[r2SCAN+rVV10] InSbSe5Sn2 (P2_1): lattice constant a = 4.065 Å, lattice constant b = 13.28 Å, lattice constant c = 9.339 Å
[DFT-r2SCAN] CaCu4Ni2 (I4/mmm), Al_Ni, 1 of 8 replaced: lattice constant a = 6.260 Å, lattice constant c = 4.805 Å, mean distance from the doped site to its 10 nearest neighbours = 2.564 Å, change in volume per atom = 1.301 %